DFT results

PBEsol ΔSCF on r²SCAN+rVV10 geometries gives a surface Mo atom (bonded to O and 10 Mo, and to Mo of the adsorbate; 1.0 Å below the adsorbate-free surface's top heavy atom; one of 2 alike) beside reacted Mo(C6H6)2 (split into C6H6Mo (on Mo and O) and C6H6 (with no bond to the surface)) on 0.5 ML O(3-fold hollow)/Mo(110)-(2×1) (surface coverage 0.89 nm⁻²) (remark: its lab check passed, but had no case like this; other products may be lower) an E_B(Mo 3d5/2) (E_F = 0, calibrated to one experimental line) of 228.03 eV and a Mo 3d5/2 core-level shift with respect to the substrate line of 0.13 eV.